DFT results

GGA-PBEsol gives trigonal Mg$_3$V$_6$C$_2$N$_6$ (space group P$\bar{3}$1m, No. 162) a mean linear thermal expansion coefficient at 300 K (full QHA, PBEsol) of 7.9 10⁻⁶/K and a proportion of the expansion from γ > 0 modes offset by γ < 0 modes at 300 K in PBEsol of 0.0 %.

PBEsol, fully quasi-harmonic predicts that orthorhombic ThSi (space group Pnma, No. 62) has a mean linear thermal expansion coefficient at 300 K (full QHA, PBEsol) of 8.2 10⁻⁶/K.